## KLiCu2Br4 (I222), under uniaxial strain of -1% in the [010] direction
hybrid DFT (HSE06) results
distance from copper to the furthest atom in its first coordination sphere: 2.696 Å

## In4Al3P6Sb (Cm)
DD-RSH-CAM results
computed minimum direct energy gap: 1.793 eV

## NaMgVO4 (Cmcm)
LDA+U results
hole conductivity effective mass (directional harmonic mean): 2.574 mₑ

## La2AuCu (Fm-3m)
hybrid DFT (HSE06) results
mean density of states in a window of roughly ±0.2 eV centred on E_F: 0.669 states/eV per atom
⟨v_F⟩: 4.167 10⁵ m/s
Hill-averaged shear modulus G_H: 21.91 GPa
Young's modulus (Voigt–Reuss–Hill average): 58.64 GPa
elastic stiffness constant C11: 89.47 GPa
elastic stiffness constant C12: 45.81 GPa